Computed values

HSE06 predicts that N substituting for S (4-fold site) in BaCo2S3 (Cmcm) (1 in 12) (remark: doubtful: the run may have ended in a false, metastable or unconverged electronic or spin state) has a density of states within about 0.4 eV of the Fermi level of 0.030 states/eV per atom and a spin polarisation near the Fermi level of -36.05 %.
LDA predicts that a neutral Au vacancy (10-fold site) in Ca3Au8Sn3 (P-1) (28-atom cell) has a density of states within about 0.4 eV of the Fermi level of 0.382 states/eV per atom.